First-principles data

compound & system & theory & shortest O-Mo distance from the solute [Å] & Bader charge of the O solute [e] & Voronoi volume of the O solute [Å³] \\
\hline
O at the Σ13 (431)[-111] symmetric tilt grain boundary in bcc Mo & most stable site, one solute atom per 1.01 nm² & r²SCAN & 2.06 & -1.24 & 11.7 \\